Computed values

## VMo3Ge5Si3 in Pm, neutral Si vacancy (next to 2 Ge, 2 Mo and 2 V), 24-atom cell, from the pure elements
DFT (PBEsol) results
defect formation energy: 3.64 eV

## Pd₅Sn(1 1 0) in Cmme, No. 67, 4.5 Å film
HSE06 hybrid DFT results
electron work function: 4.97 eV

## YAsO(1 0 0) in Imm2, No. 44, 3.9 Å film
r2SCAN meta-GGA results
calculated E_g (direct): 0.624 eV

## Fe₂S₃ in R3̄c, No. 167
r2SCAN meta-GGA results
calculated energy band gap: 0.00 eV

## Ti₂Rh(0 0 1) in Cmcm, No. 63, 6.5 Å film
r2SCAN+D3(BJ)-ATM results
remark: doubtful: it includes the strain energy of another functional's geometry
surface energy: 2.34 J/m2

## Co₂AgCu(112̄0) in R3m, No. 160, 6.5 Å film
r2SCAN+rVV10 results
D(E) averaged from about 0.2 eV below to about 0.2 eV above E_F: 0.557 states/eV per atom
spin polarisation in the vicinity of the Fermi level: -50.26 %
largest on-site spin moment: 2.118 μ_B

## Ta3PbS6 in P63/mcm, neutral Ta vacancy (site 2 of 2), 40-atom cell, from the pure elements
r2SCAN+SOC results
remark: doubtful: it includes the strain energy of another functional's geometry
defect formation energy: 4.65 eV

## Ga₃AlN₄ in P3m1, No. 156
PBEsol0 results
calculated maximum gap around the Fermi energy: 4.272 eV
calculated occupied-unoccupied gap: 4.272 eV
expt.: Al0.25Ga0.75N (alloy, amorphous): optical gap 4.1 eV (film, from transmission cutoff near 300 nm, UV-visible transmission)

## Ga3AlNAs3 in Pmm2, neutral As vacancy (site 2 of 3), 32-atom cell
DFT (PBEsol) results
D(E) averaged from about 0.4 eV below to about 0.4 eV above E_F: 0.124 states/eV per atom

## Co₅Si₃ in P6₃/mcm, No. 193, neutral missing Co atom (15-fold site), 32-atom cell, Co-rich
OFR2 results
remark: doubtful: it includes the strain energy of another functional's geometry
defect formation energy: 0.41 eV

## Y₃Co₂Ni(1 1 0) in P4/mmm, No. 123, 7.0 Å film
HSE06 hybrid DFT results
total magnetic moment per atom: 0.22 Bohr magnetons per atom

## MgZr₂Mo in P4/mmm, No. 123
HSE12s results
calculated energy band gap: 0.00 eV

## Zr2Nb3Fe in R-3m, Ru substituting for Fe, 1 in 4
DFT (PBEsol) results
ΔE_sub: -0.76 eV

## LiPtIn2 in Fm-3m, neutral In vacancy, 32-atom cell
r2SCAN meta-GGA results
D(E) averaged from about 0.4 eV below to about 0.4 eV above E_F: 0.274 states/eV per atom

## PdPtGe(1 0 0) in I4̄m2, No. 119, 4.0 Å film
r2SCAN meta-GGA results
mean NN distance: 2.454 angstrom
slab thickness d between the centres of the outermost atoms: 2.115 angstrom
shortest interatomic distance d_min: 2.435 angstrom

## MnIr₃ in I4/mmm, No. 139, neutral missing Ir atom (site 2 of 2), 32-atom cell
r2SCAN meta-GGA results
D(E) averaged from about 0.4 eV below to about 0.4 eV above E_F: 0.819 states/eV per atom
total magnetization of the cell: 0.000 μ_B
largest on-site spin moment: 3.676 μ_B